Q: What does LAK give for BeZnI4 in I222, no. 23 (remark: doubtful: it includes the strain energy of another functional's geometry)?
A: The ΔH_f is -0.84 eV/atom.